Simulation summary

Crystal & Space group & Case & Functional & Remark & Result \\
\hline
MgP$_{2}$Sr$_{2}$ & Ibam & - & r2SCAN and r2SCAN+rVV10 & - & highest polar longitudinal frequency 369 cm-1 \\
AsFeNi & Pm & - & r2SCAN & has imaginary modes & most imaginary phonon frequency -21 cm-1 \\
FeGaLa$_{2}$O$_{6}$ & P2$_{1}$/c & - & HSE06 & - & electronic permittivity 4.74; refractive index 2.18; birefringence 0.033; reflectance below the gap 0.137; electronic polarisability 16.0 Å³ per formula unit \\
orthorhombic O$_{3}$VY & - & Y 3d5/2 photoelectron line & r2SCAN+U & - & binding energy from the valence band top 157.37 eV \\
F$_{8}$I$_{2}$Pb$_{5}$ & R3m & conduction-band electrons & HSE06 + SOC & - & Seebeck coefficient at 600 K (doping 1e+18 per cm³) -678 μV/K; Seebeck coefficient at 600 K (doping 1e+19 per cm³) -479 μV/K; Seebeck coefficient at 600 K (doping 1e+20 per cm³) -280 μV/K; Seebeck coefficient at 600 K (doping 1e+21 per cm³) -80 μV/K \\
Ir$_{4}$PSi & P4/mmm & - & PBEsol + SOC & - & resistivity at 300 K (a) 8.3 μΩ cm; resistivity at 300 K (c) 8.9 μΩ cm \\
Ba$_{2}$Cu$_{2}$O$_{5}$ & Pna2$_{1}$ & - & r2SCAN + SOC & The undoped crystal's own electrons and holes change the coefficient by 10 μV/K or more up to 10¹⁹ per cm³ at 900 K, and the second set's often at heavier doping and lower temperature too. Those values, of which some even have their sign reversed, hang on the gap, and on giving electrons and holes the same relaxation time. r2SCAN usually makes a gap too narrow. HSE06 gives these bands a gap of 2.54 eV; The holes are so heavy that they may hop rather than move in bands, which the calculation assumes & undoped Seebeck coefficient with scattering by density of states (900 K) -723 μV/K \\
La$_{2}$O$_{5}$Pd$_{2}$ & P4$_{2}$/m & conduction-band electrons & HSE06 + SOC & - & Seebeck coefficient at 300 K (doping 1e+18 per cm³) -556 μV/K; Seebeck coefficient at 300 K (doping 1e+19 per cm³) -359 μV/K; Seebeck coefficient at 300 K (doping 1e+20 per cm³) -179 μV/K; Seebeck coefficient at 300 K (doping 1e+21 per cm³) -85 μV/K \\